Computed values

With HSE06, we obtain for a neutral Hf-on-Sn antisite in Hf6RhSn2 [P-62m] (27-atom cell, from the pure elements) (remark: doubtful: it includes the strain energy of another functional's geometry) a defect formation energy of 1.6 eV. Calculations on a Mn substitutional on Ga (Mn_Ga) (site 1 of 2) in hexagonal Ga2S3 (1 out of 12) with DD-r²SCANH (remark: doubtful) yield a theoretical largest energy gap near the Fermi level of 1.953 eV. Experiment gives undoped Ga2S3 (Cc) a band gap of 3.2 eV. With BEEF-vdW, we obtain for TaMnNiRh5 [Pmmm, no. 47] a magnetic moment per atom of 0.4 μB per atom. With PBEsol+DMFT, we obtain for an Au substitutional on Cu (Au_Cu) in ZrRhCuSi2 [I-4m2, no. 119] (1 out of 5) a highest long-lived on-site d-electron moment in the paramagnetic (PM) phase of 0.056 μB and a highest instantaneous on-site magnetic moment of the d electrons of 1.135 μB. With HSE06, we obtain for the (010) surface of Ga2Ge2O7 [P2_1/c, no. 14] (9.7 Å thick layer) a theoretical energy gap of 3.8 eV. Calculations on HfTiS4 [Imma, no. 74] with MACE-MPA-0 (machine-learned potential) yield a ΔE_f of -1.4 eV per atom. Calculations on the (10-10) surface of Pt3Cu2 [P-3m1, no. 164] (9.4 Å thick layer) with HISS yield a WF of 4.9 eV. With LDA, we obtain for Sc3FeGa3Sn2 [P-62m, no. 189] a mean density of states in a window of roughly ±0.2 eV centred on E_F of 0.321 states/eV per atom.